a-InGaZnO (In:Ga:Zn = 2:1:2), Zn atom (neighbours O at 1.90, 1.95, 2.00 and 2.02 Å; nearest metal Zn at 3.06 Å; 2.7 Å from the defect) at an O vacancy (charge +2; the missing O was bonded to 1 In, 1 Ga and 1 Zn; nearest metals Zn at 2.7 Å, Zn at 2.7 Å, Ga at 2.8 Å, In at 3.1 Å and Ga at 3.6 Å) by r2SCAN (remark: such values missed their lab check; a learned potential made the glass; includes a lasting rearrangement of the glass; the sign means little, as η is near 1) -> ⁶⁷Zn quadrupole coupling constant (C_Q) 22.7 MHz, ηQ 0.95
aminated monoclinic HfO2(001), with 3.8 bridging NH2 and 3.8 bridging OH per nm², band of the Hf-Cl stretch of Cl bonded to Hf (the higher in wavenumber of 2 such; one mode per cell) at the reacting site after the step N-H* + HfCl4 → N-HfCl3* + HCl, 1.1 nm² cell by PBEsol (remark: not checked against measurements; the product may have lower forms) -> absolute IR intensity A per cell (E-field perpendicular to the surface) 21 km/mol
SiH₃SiH₂SiH₂ on the CH₃O-modified NbSi₂(101̄2) slab (silicon termination, initial CH₃O surface density 7.8 per nm²), 1.53 nm² surface supercell by r2SCAN+rVV10//rev-vdW-DF2 (remark: the same calculation in rev-vdW-DF2 missed its lab check on clean surfaces; the surface itself rearranges; the layer rearranges into a higher form than its reference, and a lower one may exist; an adsorbed state may be short-lived) -> coverage-induced change in adsorption energy from the clean surface (positive if weaker) 1.88 eV
diffusion of the pair of substitutional P and a vacancy on Si sites in bulk tetragonal MoSi2 by RPBE (remark: the same calculation in r2SCAN missed its lab check) -> Em 0.77 eV